Q: What does transition-state theory on r2SCAN+rVV10 (no better than guessing on published processes) give for the initial uptake of tetrakis(dimethylamido)hafnium after the inhibitor butylphosphonic acid (100 Pa; a layer with a one-molecule gap in each cell wherever it stays) on pristine Mo(110) compared to a-HfO₂ with a surface OH density of 6.7 per nm² (precursor partial pressure 10 Pa) (remark: this method missed its lab check on sticking probabilities; first steps on ideal surfaces, not a film's selectivity; one patch of a glass that a learned potential made; the limits are for a further step that takes 1 s or no time; this approach missed its lab check on selectivity; uptake on HfO2 may be too high; uptake on Mo(110) may be too low)?
A: The lower limit of log_10[R_uptake(Mo(110))/R_uptake(HfO₂)] at 350 °C is -38.0 and the upper limit of log10(R_Mo(110)/R_HfO₂) for uptake at 350 °C is -35.7.

Q: What does scalar-relativistic LDA give for an isolated pair of neutral Sr and Hf atoms (lowest electronic state found, relative to the separate atoms) (remark: not checked against measurements)?
A: The interatomic potential at 0.35 Å is 9258.7 eV, the interatomic potential at 0.4 Å is 6333.8 eV, the interatomic potential at 0.45 Å is 4465.3 eV, the interatomic potential at 0.5 Å is 3189.9 eV, the interatomic potential at 0.6 Å is 1664.6 eV and the interatomic potential at 0.7 Å is 937.2 eV.

Q: What does ωB97X-D3(BJ) give for gaseous ZrCl4(NCMe) (name: (acetonitrile)tetrachlorozirconium)?
A: The smallest zirconium–chlorine internuclear separation (central atom to ligand) is 2.335 Å, the longest center-to-ligand Zr–Cl distance is 2.346 Å, the Zr–N separation is 2.401 Å, the smallest Cl–Zr–Cl valence angle is 98 degrees, the maximum Cl–Zr–Cl valence angle is 118 degrees and the smallest Cl–Zr–N valence angle is 81 degrees.

Q: What does PBEsol + Kubo-Greenwood give for randomly distributed Pt_Al substitutional defects in Al1 Pt1 (P2₁3) (mean over directions with stationary atoms, defect-to-lattice-site ratio 6.2:100, or 12% of the aluminum positions) (remark: not checked against measurements; the host has few or slow carriers, so it may be off severalfold; spin-orbit coupling, which is left out, would probably raise it)?
A: The residual electrical resistivity is 101 μΩ·cm and the specific residual resistivity of the defects ρ_0/c is 16 μΩ cm per % of sites.

Task: estimate the PBE0-D3(BJ)/SMD//B3LYP-D4 with no outer waters result for the aqueous conversion of [Cu(C2H4NO2)2(H2O)] (square pyramidal, doublet, ligand bound by 2 amine N and 2 carboxyl O) to [Cu(C2H4NO2)2] (square planar, doublet, ligand bound by 2 amine N and 2 carboxyl O) (balanced by liquid water; ligand, in any protonation state: glycinate) (remark: not checked against measurements).
Answer: standard Gibbs energy difference (products − reactants) at 25 °C -1.5 kJ mol⁻¹

Q: What does DFT (PBEsol) give for Al at the coincidence-lattice interface between Ir(111) and Si-terminated 3C-SiC(111) (Γ = 1/0.77 atoms/nm², 4:3 interface supercell, twisted by 30°, SiC lattice strained 1.9% and 1.9%) (remark: the same calculation in r2SCAN missed its lab check; an idealized interface, with no sites tried inside the SiC; the conductor would break within itself first)?
A: The free-surface minus interface segregation energy per solute atom (Rice-Wang, negative = embrittling), with the solute on the Ir fracture surface is -0.04 eV.

Task: estimate the r2SCAN+rVV10//rev-vdW-DF2 result for c-[C(C)CHCHC(CC)CHCH]* + O* → c-[C(C)CCHC(CC)CHCH]* + OH* on Ru(0001) (remark: the same calculation in rev-vdW-DF2 missed its lab check; the barrier may be too low, as DFT didn't follow the whole path).
Answer: E_a relative to separately adsorbed reactants 2.07 eV

Task: estimate the CCSD(T)//ωB97X-D3(BJ) result for the Cl-loss channel forming ZrBr₂⁻ in DEA to gaseous ZrClBr₂ (remark: not checked against measurements; a ground state's spin is unsure).
Answer: reaction threshold energy from thermochemistry at 0 K 3.59 eV